* hydroxylated α-Al2O3(0001), with 15.3 bridging OH per nm², reaction O-H* + ZnMe2 → O-ZnMe* + CH4 (first ligand exchange), 1.37 nm² cell: r2SCAN+rVV10 highest occupied level of the slab relative to the vacuum level after the reaction and removal of any gaseous product -5.72 eV, slab LUMO energy relative to vacuum after the reaction step (any gaseous product removed) -0.97 eV, difference in surface-normal dipole per cell, reacted surface without any gaseous product minus the step's starting surface (positive towards the vacuum) -0.38 e Å